{"formula": "potassium trithionate", "sg": "Pnma, #62", "xc": "r2SCAN", "n-type DOS effective mass [m_0]": 5.3, "effective conduction band density of states (300 K) [cm⁻³]": 3.1e+20, "energy separation between the two lowest conduction bands [eV]": 0.00, "hole eff. mass [m_0]": 6.0, "density-of-states mass md* for holes [m_0]": 6.8, "valence band effective density of states Nv at 300 K [cm⁻³]": 4.5e+20}
{"formula": "Cs1 Ho1 K2 O8 P2", "sg": "P-3m1, #164", "xc": "r2SCAN", "n-type DOS effective mass [m_0]": 0.47, "effective conduction band density of states (300 K) [cm⁻³]": 8.2e+18, "energy separation between the two lowest conduction bands [eV]": 0.23, "hole eff. mass [m_0]": 5.8, "density-of-states mass md* for holes [m_0]": 11, "valence band effective density of states Nv at 300 K [cm⁻³]": 9.5e+20}